Calculations on a (0001)-oriented surface of trigonal Sc<sub>3</sub>HfHgB<sub>7</sub> (P-3) with r2SCAN meta-GGA yield an electron work function of 4.29 eV.

Calculations on AlVO4 (C2/m) with HSE06 hybrid DFT yield a theoretical E<sub>gap</sub> of 3.83 eV.